With optB88-vdW, we obtain for ReWS2Se2 in P-6m2 (remark: doubtful: it includes the strain energy of another functional's geometry) an enthalpy of mixing ΔH_mix from the P-6m2 end members WSSe and ReSSe of -20.63 meV per atom.